Computed values

formula; space group; theory; remark; formation energy per atom [eV per atom]
potassium silver fluoride (KAgF2); R-3m; SevenNet-0 (machine-learned potential); doubtful: it relaxed to a cell whose proportions differ from the given one's by over 8%; -1.9
VNiIrPt intermetallic; Pmmm; PET-OMat-S (machine-learned potential); -; -0.4
Cr3Si-type Nb3Rh; -; r2SCAN meta-GGA; -; -0.3
rhodium copper silicide (Rh2CuSi); Fm-3m; r²SCAN+SOC; -; -0.6